{"compound": "AlGa3O6", "space_group": "Cm", "system": "neutral Ga vacancy (site 3 of 3), 30-atom cell, from the pure elements", "method": "PW91", "remark": "doubtful: it includes the strain energy of another functional's geometry", "formation energy E_f [eV]": 8.76}